Simulation summary

When C on O's site in alpha-Ga2O3 (space group R-3c) (charge +4, C relaxed off the site, like an interstitial beside a vacancy, no free-carrier scattering, 1e20 defects/cm³, 300 K, relaxation-time approximation) is calculated with r2SCAN + T-matrix and Boltzmann transport (remark: this method missed its lab check on dopants that give free carriers; the defect's scattering is probably a little low), the phonon frequency (below which 50% of the heat is carried) is 2.0 THz and the phonon mean free path (below which 50% of the heat is carried) is 46 nm. We ran PBEsol (partly with r2SCAN force constants) + T-matrix and Boltzmann transport on As on the Al site (As_Al) in wurtzite aluminum nitride (neutral, 1e20 defects/cm³, 300 K, relaxation-time approximation) (remark: the same calculation in r2SCAN missed its lab check) and found that its phonon frequency (below which 50% of the heat is carried) is 5.5 THz and its phonon mean free path (below which 50% of the heat is carried) is 57 nm. We ran r2SCAN + T-matrix and Boltzmann transport on Fe on the Si site (Fe_Si) in zinc-blende silicon carbide (neutral, 1e20 defects/cm³, 300 K, relaxation-time approximation) (remark: this method missed its lab check; may not be converged in the phonon mesh) and found that its phonon frequency (below which 50% of the heat is carried) is 3.1 THz and its phonon mean free path (below which 50% of the heat is carried) is 1100 nm. When Li on Ge's site in diamond-cubic Ge (space group Fd-3m) (charge -3, Li relaxed off the site, like an interstitial beside a vacancy, no free-carrier scattering, 1e20 defects/cm³, 300 K, relaxation-time approximation) is calculated with r2SCAN + T-matrix and Boltzmann transport (remark: this method missed its lab check on dopants that give free carriers; rough, as its electronic state depends on the k-points; rough, as an atom is too loosely held to be harmonic; sensitive to a small gap between the defect's levels), the phonon frequency (below which 50% of the heat is carried) is 0.80 THz and the phonon mean free path (below which 50% of the heat is carried) is 1100 nm. We ran r2SCAN + T-matrix and Boltzmann transport on Sb on the Mg site (Sb_Mg) in periclase (magnesium oxide) (charge +1, no free-carrier scattering, 1e20 defects/cm³, 300 K, relaxation-time approximation) (remark: this method missed its lab check on dopants that give free carriers; the defect's scattering is probably a little low) and found that its phonon frequency (below which 50% of the heat is carried) is 6.3 THz and its phonon mean free path (below which 50% of the heat is carried) is 22 nm. When As on the O site (As_O) in alpha-alumina (space group #167) (charge -1, no free-carrier scattering, 1e20 defects/cm³, 300 K, relaxation-time approximation) is calculated with PBEsol (partly with r2SCAN force constants) + T-matrix and Boltzmann transport (remark: the same calculation in r2SCAN missed its lab check on dopants that give free carriers; the defect's scattering is probably a little low), the phonon frequency (below which 50% of the heat is carried) is 4.0 THz and the phonon mean free path (below which 50% of the heat is carried) is 37 nm. When Sn on the Zn site (Sn_Zn) in sphalerite zinc selenide (charge +2, no free-carrier scattering, 1e20 defects/cm³, 300 K, relaxation-time approximation) is calculated with r2SCAN + T-matrix and Boltzmann transport (remark: this method missed its lab check on dopants that give free carriers; the defect's scattering is probably a little low; the change in the bonds probably reaches beyond the atoms calculated), the phonon frequency (below which 50% of the heat is carried) is 1.3 THz and the phonon mean free path (below which 50% of the heat is carried) is 130 nm. We ran HSE06 (partly with r2SCAN force constants) + T-matrix and Boltzmann transport on Ti on the B site (Ti_B) in c-boron nitride (charge +1, no free-carrier scattering, 1e20 defects/cm³, 300 K, relaxation-time approximation) (remark: the same calculation in r2SCAN missed its lab check on dopants that give free carriers; the defect's scattering is probably a little low; from a small supercell, whose images affect the defect strongly) and found that its phonon frequency (below which 50% of the heat is carried) is 11 THz and its phonon mean free path (below which 50% of the heat is carried) is 96 nm. We ran r2SCAN + T-matrix and Boltzmann transport on In on Si's site in zinc-blende GeSi (space group F-43m) (ordered model, charge -1, no free-carrier scattering, 1e20 defects/cm³, 300 K, relaxation-time approximation) (remark: this method missed its lab check on dopants that give free carriers; the real, disordered material conducts heat much less well) and found that its phonon frequency (below which 50% of the heat is carried) is 1.4 THz and its phonon mean free path (below which 50% of the heat is carried) is 490 nm. We ran PBEsol (partly with r2SCAN force constants) + T-matrix and Boltzmann transport on C on the Ga site (C_Ga) in zinc-blende gallium antimonide (charge +1, no free-carrier scattering, 1e20 defects/cm³, 300 K, relaxation-time approximation) (remark: the same calculation in r2SCAN missed its lab check on dopants that give free carriers; the defect's scattering is probably a little low; the host's gap nearly or wholly closes in this functional; sensitive to a small gap between the defect's levels) and found that its phonon frequency (below which 50% of the heat is carried) is 1.0 THz and its phonon mean free path (below which 50% of the heat is carried) is 480 nm. We ran PBEsol (partly with r2SCAN force constants) + T-matrix and Boltzmann transport on Pt on the In site (Pt_In) in cubic indium oxide (S6-symmetric In site, charge +1, no free-carrier scattering, 1e20 defects/cm³, 300 K, relaxation-time approximation) (remark: the same calculation in r2SCAN missed its lab check on dopants that give free carriers; the defect's scattering is probably a little low) and found that its phonon frequency (below which 50% of the heat is carried) is 1.5 THz and its phonon mean free path (below which 50% of the heat is carried) is 120 nm. We ran PBEsol (partly with r2SCAN force constants) + T-matrix and Boltzmann transport on a Mn substitutional (Mn_Si) in diamond cubic silicon (neutral, 3 unpaired electrons, 1e20 defects/cm³, 300 K, relaxation-time approximation) (remark: the same calculation in r2SCAN missed its lab check; leaves out scattering by the defect's spin or reorientation; rough, as its electronic state depends on the k-points; rough, as an atom is too loosely held to be harmonic) and found that its phonon frequency (below which 50% of the heat is carried) is 4.6 THz and its phonon mean free path (below which 50% of the heat is carried) is 27 nm. When Mg on the Al site (Mg_Al) in zinc-blende aluminum phosphide (space group #216) (charge -1, no free-carrier scattering, 1e20 defects/cm³, 300 K, relaxation-time approximation) is calculated with PBEsol (partly with r2SCAN force constants) + T-matrix and Boltzmann transport (remark: the same calculation in r2SCAN missed its lab check on dopants that give free carriers; the defect's scattering is probably a little low), the phonon frequency (below which 50% of the heat is carried) is 2.3 THz and the phonon mean free path (below which 50% of the heat is carried) is 360 nm. When an As substitutional (As_C) in diamond (carbon) (charge +1, no free-carrier scattering, 1e20 defects/cm³, 300 K, relaxation-time approximation) is calculated with HSE06 (partly with r2SCAN force constants) + T-matrix and Boltzmann transport (remark: the same calculation in r2SCAN missed its lab check on dopants that give free carriers; from a small supercell, whose images affect the defect strongly), the phonon frequency (below which 50% of the heat is carried) is 6.0 THz and the phonon mean free path (below which 50% of the heat is carried) is 610 nm. When H on the P site (H_P) in ZB indium phosphide (charge +2, H relaxed off the site, no free-carrier scattering, 1e20 defects/cm³, 300 K, relaxation-time approximation) is calculated with PBEsol (partly with r2SCAN force constants) + T-matrix and Boltzmann transport (remark: the same calculation in r2SCAN missed its lab check on dopants that give free carriers; the defect's scattering is probably a little low), the phonon frequency (below which 50% of the heat is carried) is 0.72 THz and the phonon mean free path (below which 50% of the heat is carried) is 450 nm. When Zr on the B site (Zr_B) in cubic boron arsenide (charge +1, Zr relaxed off the site, no free-carrier scattering, 1e20 defects/cm³, 300 K, relaxation-time approximation) is calculated with HSE06 (partly with r2SCAN force constants) + T-matrix and Boltzmann transport (remark: the same calculation in r2SCAN missed its lab check on dopants that give free carriers; from a small supercell, whose images affect the defect strongly), the phonon frequency (below which 50% of the heat is carried) is 1.6 THz and the phonon mean free path (below which 50% of the heat is carried) is 1300 nm.